amorphous phase of In-Ga-Zn-O with 4:1:1 cation stoichiometry, O atom (neighbours Zn at 1.97 Å (which has 4 O), In at 2.16 Å (5 O), In at 2.21 Å (4 O), In at 2.29 Å (6 O); 2.87 Å from the defect) at an O vacancy (charge +1; the missing O was bonded to 3 In and 2 Zn; nearest metals In at 2.4 Å, Zn at 2.4 Å, In at 2.5 Å, Zn at 2.5 Å and In at 2.6 Å)
functional: DFT (r2SCAN)
remark: a learned potential made the glass; it may ionize in a larger cell; this form is never the stable one in HSE06
net s spin on the atom (in its PAW sphere): 0.008 electrons
net p spin on the atom (in its PAW sphere): 0.054 electrons